ωB97M-V/SMD//B3LYP-D4 run on aqueous-phase oxidation by the HO₂⁻ anion of the Ge–H bond in SiGe modeled as a Ge(SiH₃)₃–H cluster, 3 further explicit waters, etchant at 1 mol/L, one-step oxidation (remark: this method missed its lab check; probably too high, as this functional overestimates saddles with a long O-O bond) finished: electronic energy of the transition state relative to the separated reactants (Ge-O forms, H-O forms, Ge-H breaks and O-O breaks) = 84.2 kJ/mol
ωB97M-V/SMD//B3LYP-D4 run on aqueous cleavage of the Sn-O bond of Sn(CH3)(OH)2-OSn(OH)2CH3 (a cluster model of a tin-oxo resist) by water (helped by NH3), 3 further explicit waters, etchant at 1 mol/L, hydrolysis (remark: this method missed its lab check; no saddle was found, so a constrained structure stands in for it; includes the metal's uptake of water; the metal may hold too few waters; forms with a further bridge, which can be much lower, were left out) finished: electronic energy of the transition state relative to the separated reactants (Sn-O breaks) = -72.8 kJ/mol
ωB97M-V/SMD//B3LYP-D4 run on the aqueous oxidation of the Ge-H bond of GeH(GeH3)2-H (a cluster model of germanium) by HO2⁻, 6 further explicit waters, etchant at 1 mol/L, one-step oxidation (remark: this method missed its lab check; probably too high, as this functional overestimates saddles with a long O-O bond) finished: electronic energy of the transition state relative to the separated reactants (Ge-O forms, H-O forms, Ge-H breaks and O-O breaks) = 88.4 kJ/mol
ωB97M-V/SMD//B3LYP-D4 run on oxidative reaction of CH3C(O)OOH with the Ge–Ge linkage of Ge(GeH₃)₂(OH)–GeH₃ (a molecular model of germanium) in aqueous medium, 3 further explicit waters, etchant at 1 mol/L, one-step oxidation (remark: this method missed its lab check; probably too high, as this functional overestimates saddles with a long O-O bond) finished: electronic energy of the transition state relative to the separated reactants (3 Ge-O bonds form, Ge-Ge breaks and O-O breaks) = 73.8 kJ/mol
ωB97M-V/SMD//B3LYP-D4 run on the aqueous oxidation of the Ge-Ge bond of GeH2(GeH3)-GeH3 (a cluster model of germanium) by H2O2 with HF, 3 further explicit waters, etchant at 1 mol/L, its parts already together, one-step oxidation (remark: this method missed its lab check; probably too high, as this functional overestimates saddles with a long O-O bond) finished: electronic energy of the transition state relative to the separated reactants (2 Ge-O bonds form, Ge-Ge breaks, O-O breaks and H transfer) = 125.5 kJ/mol
ωB97M-V/SMD//B3LYP-D4 run on breaking of the Si-O bond of Si(CH₃)₃-OSi(CH₃)₃ by acid hydrolysis with H₃O⁺ as the aqueous etchant, 3 further explicit waters, etchant at 1 mol/L, direct path with no adduct (remark: this method missed its lab check; a structure keeps a stray imaginary mode; probably too high, as the hydronium must stay beside the bond) finished: electronic energy of the transition state relative to the separated reactants (Si-O forms and Si-O breaks) = 27.8 kJ/mol
ωB97M-V/SMD//B3LYP-D4 run on aqueous cleavage of the Sn-O bond of Sn(CH3)(OH)2-OSn(OH)2CH3 (a cluster model of a tin-oxo resist) by acid hydrolysis with H3O⁺, 3 further explicit waters, etchant at 1 mol/L, hydrolysis (remark: this method missed its lab check; no saddle was found, so a constrained structure stands in for it; includes the metal's uptake of water; the metal may hold too few waters; forms with a further bridge, which can be much lower, were left out) finished: electronic energy of the transition state relative to the separated reactants (Sn-O breaks) = -86.9 kJ/mol
ωB97M-V/SMD//B3LYP-D4 run on Si–Br bond-breaking reaction of Si(SiH₃)₃–Br, a cluster model for Si following halogen-based etching, with OH⁻(aq), 3 further explicit waters, etchant at 1 mol/L, direct path with no adduct (remark: this method missed its lab check; no saddle was found, so a constrained structure stands in for it) finished: electronic energy of the transition state relative to the separated reactants (Si-O forms, Si-Br breaks and H transfer) = -26.6 kJ/mol